DFT results

With r2SCAN+rVV10, we obtain for the reaction Ru(EtCp)(dmpd) → C14H19Ru* + H* (by C-H scission; Ru(EtCp)(dmpd) = (2,4-dimethylpentadienyl)(ethylcyclopentadienyl)ruthenium) at a full inhibitor layer of acetylacetone (enol) (bound by Hacac → C5H7O2* + ½ H2; 2.5 per nm²), less one molecule per cell, on pristine Ru(0001) (1.57 nm² supercell) a reacting C-H distance at the transition state of 1.55 Å, a reacting H-Ru distance at the transition state of 1.72 Å and a reacting C-Ru distance at the transition state of 2.33 Å.